Calculated properties

RPBE//rev-vdW-DF2 predicts that HCHO* dissociation to HCO* + H* on I/Mo(110) with 6.2 I atoms/nm² (surface cell area 1.12 nm²) has an activation barrier from the adsorbed reactant of 0.37 eV, a reverse activation barrier from the separately adsorbed products of 0.87 eV and an energy of the transition state less that on the clean surface, both relative to the gas of 1.20 eV.
optB88-vdW//rev-vdW-DF2 gives CH3CH2OH* dissociation to CH3CHOH* + H* on Cl/Ru(0001) with 5.9 Cl atoms/nm² (surface cell area 1.02 nm²) (remark: the same calculation in rev-vdW-DF2 missed its lab check on clean surfaces' barriers) an activation barrier from the adsorbed reactant of 1.03 eV, a reverse activation barrier from the separately adsorbed products of 0.63 eV and an energy of the transition state less that on the clean surface, both relative to the gas of 0.04 eV.
r2SCAN+rVV10//rev-vdW-DF2 predicts that the splitting of CHCCHCHCHC* into CHCHCHC* and CHC* on the (010) face of NiSi terminated by nickel and silicon (b the shortest axis, c the longest) (remark: the same calculation in rev-vdW-DF2 missed its lab check; the surface itself rearranges; a much lower path may exist) has an activation barrier from the adsorbed reactant of 2.20 eV.
rev-vdW-DF2 gives the loss of one H atom from adsorbed HCOOH to the Ir(211) surface, leaving COOH* and H*, at a CH2CHCH2 precoverage of 1.8 per nm² (surface cell area 1.09 nm²) (remark: this method missed its lab check on clean surfaces' barriers) an activation barrier from the adsorbed reactant of 0.17 eV and a reverse activation barrier from the separately adsorbed products of 1.09 eV.
RPBE//rev-vdW-DF2 gives the surface reaction CH3CHCCHCCHCH_ads → CH3CCCHCCHCH_ads + H_ads on CoSi2(110), Co/Si termination an activation barrier from the adsorbed reactant of 1.36 eV.
optB88-vdW//rev-vdW-DF2 predicts that the bond scission of adsorbed CH2OH that gives CHOH* and H* on rhodium (100) (remark: the same calculation in rev-vdW-DF2 missed its lab check) has an activation barrier from the adsorbed reactant of 0.33 eV.
optB88-vdW//rev-vdW-DF2 predicts that the reaction AlH3(N(CH3)3)* → AlH2(N(CH3)3)* + H* on Al/Ni-terminated NiAl(110) precovered with 1.2 iPr-dad per nm² (1.64 nm² cell, iPr-dad: 1,4-diisopropyl-1,4-diazabutadiene) (remark: the same calculation in rev-vdW-DF2 missed its lab check on clean surfaces' barriers) has an activation barrier from the adsorbed reactant of 0.09 eV and an energy of the transition state relative to the gas-phase reactant of -1.63 eV.
r2SCAN+rVV10//rev-vdW-DF2 predicts that the surface reaction CH2CHCHC_ads → CHCHCHC_ads + H_ads on RuAl(110), Al/Ru termination (remark: the same calculation in rev-vdW-DF2 missed its lab check; the slab's lower magnetic state isn't used) has an activation barrier from the adsorbed reactant of 0.28 eV.
rev-vdW-DF2 gives the reaction Hf(N(CH3)2)(Cp)* → Hf(Cp)* + N(CH3)2* on Hf/N-terminated HfN(100) (remark: this method missed its lab check) an activation barrier from the adsorbed reactant of 1.66 eV.
optB88-vdW//rev-vdW-DF2 predicts that the reaction Pt(CH3)(Cp)* → Pt(Cp)* + CH3* on Pt(111) (remark: the same calculation in rev-vdW-DF2 missed its lab check; an adsorbate's ring lies on the surface, and has nearly left its metal) has an activation barrier from the adsorbed reactant of 0.64 eV.
r2SCAN+rVV10//rev-vdW-DF2 predicts that deligation of acetylacetonate, Al(acac)(CH3)* → Al(CH3)* + acac*, on Al-terminated Ni2Al3(10-11) (acac: acetylacetonate) (remark: the same calculation in rev-vdW-DF2 missed its lab check; the barrier may be too low, as DFT didn't follow the whole path; DFT didn't follow the whole path) has an activation barrier from the adsorbed reactant of 1.11 eV.
RPBE//rev-vdW-DF2 predicts that the reaction Zr(CH3)2Cp2* → Zr(CH3)2(Cp)* + (Cp)* on Si-terminated ZrSi2(021) (axes c < a < b) (remark: the path may rise further; only an estimate, as no saddle converged) has an activation barrier from the adsorbed reactant of 2.89 eV and an energy of the transition state relative to the gas-phase reactant of 2.98 eV.
RPBE//rev-vdW-DF2 predicts that surface decomposition of SiIN(CH3)2* to SiN(CH3)2* + I* on the Si termination of Mo5Si3(110) has an activation barrier from the adsorbed reactant of 0.11 eV.